HSE06 run on In3N2P [Cmc21], Ti substituting for In (site 3 of 3), 1 in 12 finished: substitution energy = -2.09 eV
PBEsol run on VNbO4 [Pmma], Hf substituting for V, 1 in 4 finished: substitution energy = -2.24 eV
r2SCAN run on pentatungsten trisilicide (W5Si3) [C2/c], tungsten-site bismuth (15-fold site), 1 in 20 finished: substitution energy = 4.86 eV
r2SCAN+rVV10 run on Mo2VSe2Te4 [P3m1], selenium-site arsenic (site 1 of 2), 1 in 8 finished: substitution energy = 1.10 eV
HSE06 run on Fe2GeSi [P4/mmm], silicon-site aluminum, 1 in 8 (remark: doubtful: it includes the strain energy of another functional's geometry) finished: substitution energy = -0.55 eV
optB88-vdW run on Pb2SeTe [Pm], As substituting for Te (site 3 of 3), 1 in 6 (remark: doubtful: it includes the strain energy of another functional's geometry) finished: substitution energy = 1.08 eV
optB86b-vdW run on TiCu3Zn4 [P4/mmm], copper-site palladium (site 3 of 3), 1 in 12 (remark: doubtful: it includes the strain energy of another functional's geometry) finished: substitution energy = -0.56 eV
rMS-RPBEl run on CuBC4N4 [P-43m], Zn substituting for N, 1 in 16 (remark: doubtful: it includes the strain energy of another functional's geometry) finished: substitution energy = 4.74 eV